compound	system	theory	remark	result
the reaction AlH(acac)* → AlH* + acac* on Mo(110)	acac: acetylacetonate	harmonic transition-state theory on optB88-vdW//rev-vdW-DF2	the same calculation in rev-vdW-DF2 missed its lab check on barriers; DFT didn't follow the whole path	200 °C forward rate constant, log10(k/s⁻¹) 6.2; 300 °C forward rate constant, log10(k/s⁻¹) 7.5; 400 °C forward rate constant, log10(k/s⁻¹) 8.5; log10 of the reverse rate constant in s⁻¹ at 300 °C, per site at unit coverages 8.6
the reaction CH3Cl* → CH3* + Cl* on Si-terminated NiSi2(111)	-	harmonic transition-state theory on RPBE//rev-vdW-DF2	the reactant is unbound in this method, so this means little	200 °C forward rate constant, log10(k/s⁻¹) 0.8; 300 °C forward rate constant, log10(k/s⁻¹) 2.7; 400 °C forward rate constant, log10(k/s⁻¹) 4.0